Calculated properties

amorphous InGaZnO4, Zn atom (bonded to 4 O; 3.30 Å from the defect) at an O vacancy (charge 0; the missing O was bonded to 1 In and 3 Zn; nearest metals Zn at 1.6 Å, In at 1.7 Å, Zn at 1.8 Å, Zn at 2.8 Å and Zn at 3.3 Å)
functional: r2SCAN
remark: such values missed their lab check; a learned potential made the glass; includes a lasting rearrangement of the glass
⁶⁷Zn C_Q: 29.5 MHz
quadrupolar asymmetry parameter η$_Q$: 0.69